Simulation summary

Cu at the grain boundary of a Σ7 (321)[-111] symmetric tilt bicrystal of fcc Al, 0.84 solute atoms per nm² by DFT (r2SCAN) (remark: this method missed its lab check) => min. E_seg, E(most stable segregation site) − E(most stable site in bulk Al) -0.45 eV